{"compound": "Fe2Au", "space_group": "#129", "method": "r²SCAN", "ΔH_f [eV per atom]": 0.03}
{"compound": "Co3Ge", "space_group": "Cmcm", "method": "r²SCAN", "ΔH_f [eV per atom]": 0.01}
{"compound": "cesium auride oxide", "space_group": "#62", "method": "r²SCAN", "ΔH_f [eV per atom]": -0.79}
{"compound": "CdGe3S4", "space_group": "R-3m", "method": "r2SCAN+rVV10", "ΔH_f [eV per atom]": -0.33}
{"compound": "CsBa2AlO4", "space_group": "#198", "method": "r²SCAN", "ΔH_f [eV per atom]": -2.72}
{"compound": "HfCoAuZn", "space_group": "#119", "method": "r²SCAN", "ΔH_f [eV per atom]": -0.33}
{"compound": "KTa11B4Bi2", "space_group": "Pmmm", "method": "r²SCAN", "ΔH_f [eV per atom]": -0.39}
{"compound": "Heusler ScPd2Sn", "method": "r²SCAN", "ΔH_f [eV per atom]": -0.89}